PET-OMAD-S (machine-learned potential) run on Ag2HgSnS2Se2 (space group Fmm2), -2.4% biaxial strain in the (001) plane finished: lowest optical phonon at the zone centre (negative if imaginary) = 19.44 cm⁻¹